DFT results

reduced-density amorphous InGaZnO₄ (ρ = 4.75 g cm⁻³), In atom (neighbours O at 2.05, 2.07, 2.10, 2.21 and 2.23 Å; nearest metal Ga at 2.91 Å; 3.51 Å from the defect) at interstitial H (charge 0; as H on metal; nearest metals Zn at 1.6 Å, In at 2.1 Å, Zn at 3.2 Å, In at 3.5 Å and Ga at 3.6 Å)
functional: LAK on r²SCAN geometries
remark: a learned potential made the glass; the structure isn't a minimum in HSE06; this form is never the stable one in HSE06
s-orbital spin population in the atom's PAW sphere: -0.002 electrons
p component of the local spin magnetization in the PAW sphere: -0.003 electrons
atomic d spin population ρd within the PAW radius: 0.000 electrons

reactant complex of the gas-phase protolysis MoH2Cp2 + CH3OH → MoH(CH3O)Cp2 + H2, multiplicity = 1
functional: ωB97X-D3(BJ)
ΔS with respect to the free reactants at 298 K and 1 bar: -136.4 J/(mol K)
total Hirshfeld charge of the reactant 1 fragment: 0.08 e